the aqueous cleavage of the In-N bond of InCl2(H2O)-NHIn(OH)2(H2O) (a cluster model of InN) by H2O2 (keeping its O-O bond), 3 further explicit waters, etchant at 1 mol/L, a path on which the metal first binds the new group | PBE0-D3(BJ)/SMD//B3LYP-D4 (remark: this method missed its lab check; the metal has fewer neighbors than in many solids, so may react far more easily than its film; the metal may hold too few waters; ωB97M-V's barriers on metals are below measured ones; forms with a further bridge, which can be much lower, were left out) | Gibbs energy of activation at 25 °C taken as the largest increase from the reactants or any preceding minimum: 66.3 kJ mol⁻¹ | log10 of the pseudo-first-order Eyring rate constant per bond in s⁻¹ at 25 °C and 1 mol/L etchant: 1.2